Simulation summary

## intermetallic TaNi6Al [#123]
r2SCAN+rVV10 results
density of states within about 0.2 eV of the Fermi level: 0.188 states/eV per atom

## intermetallic Ag8Ga [#139]
GGA-PBEsol results
formation energy: -0.02 eV/atom

## MgBaAsH [#156]
PET-OMat-S (machine-learned potential) results
volume: 22.9 Å³/atom

## intermetallic HfZrCoNi [#38]
r²SCAN results
remark: without LO-TO splitting
highest zone-center phonon: 223 cm-1